DFT results

1. CTe2 (P4_2/mnm, No. 136), under an applied pressure of 2 GPa: hybrid DFT (HSE06) (remark: doubtful) effective mass of electrons 0.45 m0
2. Ni2FeTaO6 (R3, No. 146): hybrid DFT (HSE06) (remark: doubtful) effective mass of electrons 2.69 m0
3. Al2SSe2 (Cc), -0.5% uniaxial strain along [001]: GLLB-SC effective mass of electrons 0.28 m0
4. C10H20MgO12 (P-1, No. 2), under an applied pressure of 0.5 GPa: DFT-LDA effective mass of electrons 1.97 m0
5. AsOF (P2_1, No. 4), -1% biaxial strain parallel to (010): PBEsol+D3(BJ) effective mass of electrons 1.09 m0
6. HfS2 (P4_2/nmc, No. 137): TASK effective mass of electrons 0.51 m0
7. Au3NbSeTe3 (R3m, No. 160): DFT (r2SCAN) (remark: doubtful) effective mass of electrons 0.73 m0
8. RbKCu2C4 (P-4m2, No. 115): hybrid DFT (HSE06) effective mass of electrons 0.47 m0